Calculated properties

## tetragonal Cs2SnClBr5 (I4mm), on the lattice of Cs2GeClBr5
HSE06 results
theoretical bandgap energy: 2.71 eV